crystal & space group & system & method & remark & result \\
\hline
GaAl4N5 & Imm2 & +1% uniaxial strain along [100] & LDA & - & theoretical smallest direct gap 3.195 eV \\
SrSb2 & P21/m & - & vdW-DF-cx & - & density of states within about 0.4 eV of the Fermi level 0.308 states/eV per atom \\
MgCaSe2 & C2/m & - & r2SCAN & - & theoretical band gap 2.68 eV \\
HfScB4 & Immm & - & r2SCAN & - & electron-phonon coupling constant λ 0.238; electrons' mean free path at 300 K 20.77 nm \\
Nb2SbAu9 & P-3m1 & - & PBEsol & doubtful: a missing or small moment may come from starting with too little spin, or none; without LO-TO splitting & top optical phonon 178 cm⁻¹ \\
Zn3Pt3Mg2 & Amm2 & - & PBEsol & - & lowest optical phonon at the zone centre (negative if imaginary) 68.24 cm⁻¹; electron-phonon coupling constant λ 0.200; electrons' mean free path at 300 K 23.43 nm \\
B5N2SbPAs & Cm & - & r2SCAN & - & density of states within about 0.4 eV of the Fermi level 0.050 states/eV per atom; highest zone-centre vibration of the computed cell 958.7 cm⁻¹ \\
CdZnBa4 & P2/m & - & optB88-vdW & - & density of states within about 0.4 eV of the Fermi level 1.050 states/eV per atom \\
SnScMg2 & P4/mmm & - & LDA & - & bulk modulus 65 GPa \\
Pt4LaCa & Immm & - & PBEsol & - & volume 21.7 Å³ per atom \\
Y3Ru2Au & P4/mmm & +1.5% uniaxial strain along [100] & r2SCAN & - & volume 20.8 Å³ per atom \\
Al3In2P4Sb & R3m & -1% (11-20) biaxial strain & r2SCAN & without LO-TO splitting & top optical phonon 455 cm⁻¹ \\
AlAu2Mg & P63/mmc & - & HSE06 & without LO-TO splitting & top optical phonon 280 cm⁻¹ \\
Sn4CuPd2 & R-3m & pressurized to 3 GPa & LDA & - & theoretical band gap 0.00 eV \\
GaMg7 & Fm-3m & - & r2SCAN+D3(BJ)+SOC & - & density of states within about 0.2 eV of the Fermi level 0.396 states/eV per atom \\
Pt4YMg & F-43m & lattice parameters set to MgYNi4 values & r2SCAN & - & lowest optical phonon at the zone centre (negative if imaginary) -75.02 cm⁻¹ \\